Calculated properties

## tantalum vanadium nitride (TaV2N3) (C2/m, No. 12), (40-1) face
r²SCAN results
surface energy: 1.63 J/m²

## cadmium indium iodide (CdIn4I6) (P4/mnc, No. 128), (101) face
r²SCAN results
remark: perhaps lowered by a distortion
surface energy: 0.19 J/m²